First-principles data

Crystal & Case & Theory & Remark & Result \\
\hline
amorphous In-Ga-Zn-O (In:Ga:Zn = 2:1:1) & Ga atom (bonded to 4 O; 2.43 Å from the defect) at an O vacancy holding one H (charge +1; as H on metal; the missing O was bonded to 1 In and 2 Ga; nearest metals In at 1.9 Å, Ga at 2.4 Å, Ga at 2.7 Å, Zn at 3.2 Å and Zn at 3.3 Å) & r²SCAN & not checked against measurements; a learned potential made the glass; without the cell's charged background, about 0.2 eV higher per unit of positive charge; with the core hole its sign may differ & initial-state Ga 1s binding-energy shift (relative to its element's mean in the defect-free film) 0.29 eV; initial-state Ga 1s binding-energy shift (relative to the same atom without the defect) 0.27 eV \\
am-Ga$_{2}$O$_{3}$ & Ga atom (bonded to 4 O; 3.52 Å from the defect) at an O vacancy holding one H (charge -1; as H on metal; the missing O was bonded to 3 Ga; nearest metals Ga at 1.3 Å, Ga at 1.6 Å, Ga at 2.6 Å, Ga at 3.5 Å and Ga at 3.5 Å) & r²SCAN & not checked against measurements; a learned potential made the glass; metals trap two of the electrons, and in HSE06 such forms are almost never as stable as charge +1; without the cell's charged background, about 0.2 eV higher per unit of positive charge; with the core hole its sign may differ & initial-state Ga 1s binding-energy shift (relative to its element's mean in the defect-free film) 0.27 eV; initial-state Ga 1s binding-energy shift (relative to the same atom without the defect) 0.02 eV \\
InGaZnO$_{4}$ in a low-density amorphous state at 4.75 g/cm³ & Ga atom (bonded to 4 O; 2.59 Å from the defect) at interstitial H (charge -1; as a hydroxyl; nearest metals Zn at 2.4 Å, Zn at 2.4 Å, Zn at 2.5 Å, Zn at 2.5 Å and Ga at 2.6 Å) & r²SCAN & not checked against measurements; a learned potential made the glass; it may ionize in a larger cell; metals trap two of the electrons, and in HSE06 such forms are almost never as stable as charge +1; without the cell's charged background, about 0.2 eV higher per unit of positive charge; with the core hole its sign may differ & initial-state Ga 1s binding-energy shift (relative to its element's mean in the defect-free film) -0.27 eV; initial-state Ga 1s binding-energy shift (relative to the same atom without the defect) -0.39 eV \\
amorphous In-Ga oxide (In:Ga = 1:2) & Ga atom (bonded to 4 O; 3.50 Å from the defect) at interstitial H (charge -1; as H on metal; nearest metals Ga at 1.8 Å, In at 1.9 Å, In at 2.7 Å, Ga at 2.9 Å and Ga at 3.4 Å) & r²SCAN & not checked against measurements; a learned potential made the glass; usually not the lowest form at this charge; without the cell's charged background, about 0.2 eV higher per unit of positive charge; with the core hole its sign may differ & initial-state Ga 1s binding-energy shift (relative to its element's mean in the defect-free film) 0.00 eV; initial-state Ga 1s binding-energy shift (relative to the same atom without the defect) 0.07 eV \\
amorphous In-Ga-Zn oxide (In:Ga:Zn = 1:3:2) & Ga atom (bonded to 4 O; 3.96 Å from the defect) at an O vacancy holding one H (charge -1; as H on metal; the missing O was bonded to 1 In, 1 Ga and 2 Zn; nearest metals Ga at 1.5 Å, Zn at 1.9 Å, Zn at 2.6 Å, In at 2.7 Å and Ga at 3.6 Å) & r²SCAN & not checked against measurements; a learned potential made the glass; it may ionize in a larger cell; metals trap two of the electrons, and in HSE06 such forms are almost never as stable as charge +1; without the cell's charged background, about 0.2 eV higher per unit of positive charge; with the core hole its sign may differ & initial-state Ga 1s binding-energy shift (relative to its element's mean in the defect-free film) -0.09 eV; initial-state Ga 1s binding-energy shift (relative to the same atom without the defect) 0.00 eV \\
amorphous oxide of In and Ga in the atomic ratio 1:1 & Ga atom (bonded to 4 O; 3.07 Å from the defect) at an O vacancy (charge +2; the missing O was bonded to 2 In and 1 Ga; nearest metals In at 2.2 Å, In at 2.4 Å, Ga at 2.8 Å, Ga at 3.1 Å and Ga at 3.4 Å) & r²SCAN & not checked against measurements; a learned potential made the glass; includes a lasting rearrangement of the glass; without the cell's charged background, about 0.2 eV higher per unit of positive charge; with the core hole its sign may differ & initial-state Ga 1s binding-energy shift (relative to its element's mean in the defect-free film) -0.08 eV; initial-state Ga 1s binding-energy shift (relative to the same atom without the defect) 0.19 eV \\
amorphous oxide of Ga and Zn in the atomic ratio 1:1 & Ga atom (bonded to 4 O; 3.24 Å from the defect) at an O vacancy holding one H (charge +1; as H on metal; the missing O was bonded to 1 Ga and 3 Zn; nearest metals Zn at 1.7 Å, Zn at 1.8 Å, Zn at 2.6 Å, Ga at 3.2 Å and Ga at 3.2 Å) & r²SCAN & not checked against measurements; a learned potential made the glass; includes a lasting rearrangement of the glass; without the cell's charged background, about 0.2 eV higher per unit of positive charge; with the core hole its sign may differ & initial-state Ga 1s binding-energy shift (relative to its element's mean in the defect-free film) 0.30 eV; initial-state Ga 1s binding-energy shift (relative to the same atom without the defect) 0.55 eV \\
amorphous Ga-Zn oxide (Ga:Zn = 5:1) & Ga atom (neighbours O at 1.84, 1.86, 1.89, 1.96 and 2.06 Å; nearest metal Ga at 2.84 Å; 2.56 Å from the defect) at an O vacancy (charge +2; the missing O was bonded to 3 Ga; nearest metals Ga at 2.3 Å, Ga at 2.3 Å, Ga at 2.6 Å, Ga at 2.8 Å and Ga at 3.5 Å) & r²SCAN & not checked against measurements; a learned potential made the glass; without the cell's charged background, about 0.2 eV higher per unit of positive charge; with the core hole its sign may differ & initial-state Ga 1s binding-energy shift (relative to its element's mean in the defect-free film) -0.21 eV; initial-state Ga 1s binding-energy shift (relative to the same atom without the defect) -0.34 eV \\
amorphous In-Ga-Zn-O (In:Ga:Zn = 1:1:2) & Ga atom (bonded to 4 O; 2.70 Å from the defect) at an O vacancy holding two H (charge 0; as two H on metals; the missing O was bonded to 1 In, 1 Ga and 2 Zn; nearest metals In at 1.9 Å, Zn at 2.4 Å, Zn at 2.4 Å, Ga at 2.7 Å and Zn at 3.4 Å) & r²SCAN & not checked against measurements; a learned potential made the glass; includes a lasting rearrangement of the glass; with the core hole its sign may differ & initial-state Ga 1s binding-energy shift (relative to its element's mean in the defect-free film) 0.10 eV; initial-state Ga 1s binding-energy shift (relative to the same atom without the defect) -0.27 eV \\
amorphous In-Ga oxide (In:Ga = 2:1) & Ga atom (bonded to 5 O; 2.56 Å from the defect) at interstitial H (charge +1; as a hydroxyl; nearest metals Ga at 2.4 Å, In at 2.4 Å, Ga at 2.6 Å, Ga at 2.6 Å and In at 2.8 Å) & r²SCAN & not checked against measurements; a learned potential made the glass; includes a lasting rearrangement of the glass; without the cell's charged background, about 0.2 eV higher per unit of positive charge; with the core hole its sign may differ & initial-state Ga 1s binding-energy shift (relative to its element's mean in the defect-free film) -0.04 eV; initial-state Ga 1s binding-energy shift (relative to the same atom without the defect) 0.16 eV \\
amorphous In-Ga-Zn-O (In:Ga:Zn = 3:1:1) & Ga atom (neighbours O at 1.88, 1.92, 1.96 and 1.97 Å; H at 1.86 Å; nearest metal In at 3.01 Å; 1.86 Å from the defect) at an O vacancy holding one H (charge +1; as H on metal; the missing O was bonded to 3 In and 1 Ga; nearest metals Ga at 2.0 Å, In at 2.3 Å, In at 2.4 Å, In at 2.5 Å and In at 2.9 Å) & r²SCAN & not checked against measurements; a learned potential made the glass; without the cell's charged background, about 0.2 eV higher per unit of positive charge; with the core hole its sign may differ & initial-state Ga 1s binding-energy shift (relative to its element's mean in the defect-free film) 0.47 eV; initial-state Ga 1s binding-energy shift (relative to the same atom without the defect) 0.38 eV \\
amorphous In-Ga-Zn oxide (In:Ga:Zn = 3:1:2) & Ga atom (bonded to 5 O; to 4 O without the defect; 3.86 Å from the defect) at interstitial H (charge -1; as H on metal; nearest metals Zn at 1.7 Å, Zn at 1.7 Å, In at 3.0 Å, In at 3.2 Å and Ga at 3.3 Å) & r²SCAN & not checked against measurements; a learned potential made the glass; the structure isn't a minimum in HSE06; usually not the lowest form at this charge; includes a lasting rearrangement of the glass; without the cell's charged background, about 0.2 eV higher per unit of positive charge; with the core hole its sign may differ & initial-state Ga 1s binding-energy shift (relative to its element's mean in the defect-free film) 0.23 eV; initial-state Ga 1s binding-energy shift (relative to the same atom without the defect) -0.15 eV \\
amorphous In-Ga-Zn-O (In:Ga:Zn = 2:2:1) & Ga atom (bonded to 6 O; 3.34 Å from the defect) at interstitial H (charge -1; as a hydroxyl; nearest metals Zn at 2.4 Å, In at 2.7 Å, In at 2.8 Å, Ga at 2.9 Å and In at 3.1 Å) & r²SCAN & not checked against measurements; a learned potential made the glass; metals trap two of the electrons, and in HSE06 such forms are almost never as stable as charge +1; without the cell's charged background, about 0.2 eV higher per unit of positive charge; with the core hole its sign may differ & initial-state Ga 1s binding-energy shift (relative to its element's mean in the defect-free film) -0.41 eV; initial-state Ga 1s binding-energy shift (relative to the same atom without the defect) -0.06 eV \\
amorphous In-Ga-Zn-O (In:Ga:Zn = 1:1:4) & Ga atom (bonded to 4 O; 3.77 Å from the defect) at interstitial H (charge -1; as a hydroxyl; nearest metals Zn at 2.3 Å, In at 2.6 Å, Ga at 2.7 Å, In at 2.8 Å and Ga at 2.8 Å) & r²SCAN & not checked against measurements; a learned potential made the glass; it may ionize in a larger cell; metals trap two of the electrons, and in HSE06 such forms are almost never as stable as charge +1; without the cell's charged background, about 0.2 eV higher per unit of positive charge; with the core hole its sign may differ & initial-state Ga 1s binding-energy shift (relative to its element's mean in the defect-free film) -0.12 eV; initial-state Ga 1s binding-energy shift (relative to the same atom without the defect) -0.03 eV \\
amorphous oxide of Ga and Zn in the atomic ratio 2:1 & Ga atom (bonded to 4 O; 3.74 Å from the defect) at an O vacancy holding one H (charge -1; as H on metal; the missing O was bonded to 2 Ga and 2 Zn; nearest metals Ga at 1.1 Å, Ga at 1.7 Å, Zn at 2.5 Å, Ga at 3.2 Å and Zn at 3.4 Å) & r²SCAN & not checked against measurements; a learned potential made the glass; metals trap two of the electrons, and in HSE06 such forms are almost never as stable as charge +1; includes a lasting rearrangement of the glass; without the cell's charged background, about 0.2 eV higher per unit of positive charge; with the core hole its sign may differ & initial-state Ga 1s binding-energy shift (relative to its element's mean in the defect-free film) -0.16 eV; initial-state Ga 1s binding-energy shift (relative to the same atom without the defect) -0.20 eV \\
amorphous In-Ga-Zn-O (In:Ga:Zn = 1:4:1) & Ga atom (neighbours O at 1.80, 1.81, 1.86 and 1.93 Å; nearest metal Ga at 2.98 Å), defect-free, quenched sample 2 & r²SCAN & not checked against measurements; a learned potential made the glass & initial-state Ga 1s binding-energy shift (relative to its element's mean in the defect-free film) 0.01 eV \\